magnesium zinc tin oxide (MgZnSn2O6) in R3, No. 146 by PET-OMAD-S (machine-learned potential) → VRH shear modulus G 62.99 GPa, VRH-averaged elastic modulus E 166.0 GPa, second-order elastic constant C11 282.6 GPa, second-order elastic constant C12 130.8 GPa, second-order elastic constant C13 89.96 GPa, second-order elastic constant C33 208.7 GPa
Ga-Al-Bi compound Ga4AlBi5 in I-4, No. 82 by PET-MAD-S 1.6 (machine-learned potential) → VRH shear modulus G 23.68 GPa, VRH-averaged elastic modulus E 59.68 GPa, second-order elastic constant C11 68.39 GPa, second-order elastic constant C12 25.53 GPa, second-order elastic constant C13 30.86 GPa, second-order elastic constant C33 62.13 GPa